First-principles data

rev-vdW-DF2 run on elementary step H2O* → OH* + H* on the Si termination of tetragonal MoSi2(112) at 12.1 nm⁻² O precoverage, cell cross-section 1.24 nm^2 (remark: not checked against measurements; the surface itself rearranges; the layer rearranges into a higher form than its reference, and a lower one may exist; the layer has a lower arrangement that the search missed; may include a further rebuilding of the surface) finished: reaction energy (each species adsorbed separately) = -0.82 eV
r2SCAN+rVV10//rev-vdW-DF2 run on H2O(a) → OH(a) + H(a) on the Mo(110) facet (remark: not checked against measurements) finished: reaction energy (each species adsorbed separately) = -1.58 eV
r2SCAN+rVV10//rev-vdW-DF2 run on breakdown of SiClCH3 already adsorbed on Ni/Si-terminated NiSi(111) into CH3* and SiCl* (remark: not checked against measurements) finished: reaction energy (each species adsorbed separately) = -0.96 eV
r2SCAN+rVV10 run on amorphous HfO2 film surface with an areal OH density of 6.7/nm², reaction Mo(C6H6)2 → Mo(C6H6)* + C6H6, simulation cell cross-section 1.19 nm² (remark: not checked against measurements; a structure isn't fully relaxed; one patch of a glass that a learned potential made) finished: reaction energy (from the separated reactants to the adsorbed products) = 0.22 eV, reaction energy (from the separated reactants to the separated products) = 0.76 eV
PBE0-D3(BJ) on r2SCAN+rVV10 geometries run on non-crystalline SiCN hydrogenated to 39 at.% H (cell formula Si36N22C28H54), reaction Si-H + NH3 → Si-NH2 + H2 of one molecule with one Si-H bond, at one 1.49 Å bond picked for a low product, with the attacked Si bonded to 1 H, 2 N and 1 C, and the leaving H to 1 Si (remark: the same calculation in r2SCAN+rVV10 missed its lab check on reaction energies; the glass is a bond-switching model) finished: reaction energy (from the free gas and the empty glass, with the by-product removed to the gas, negative if favourable) = -0.62 eV
HSE06-D3(BJ)//r2SCAN+rVV10 run on amorphous SiO2 film surface with an areal OH density of 4.1/nm², reaction OH* + nPrCOOH → C4H7O2* + H2O (nPrCOOH = butanoic acid), simulation cell cross-section 1.45 nm² (remark: not checked against measurements; one patch of a glass that a learned potential made; the slab has a lower form) finished: reaction energy (from the separated reactants to the adsorbed products) = -0.73 eV, reaction energy (from the separated reactants to the separated products) = -0.11 eV, desorption energy of the gaseous product = 0.62 eV
r2SCAN+rVV10//rev-vdW-DF2 run on step in which adsorbed CH3N(CH3)CH2C(CH3)(O)O and adsorbed O react to give adsorbed CH3N(CH3)CHC(CH3)(O)O and adsorbed OH on Cu(111) (remark: not checked against measurements) finished: reaction energy (each species adsorbed separately) = 0.26 eV
RPBE//rev-vdW-DF2 run on conversion of Mo(NH2)F* and H* to Mo(NH2)* and HF* on the mixed Mo–N termination of β-Mo2N(001) (remark: this method puts whole depositions too far uphill) finished: reaction energy (each species adsorbed separately) = 2.14 eV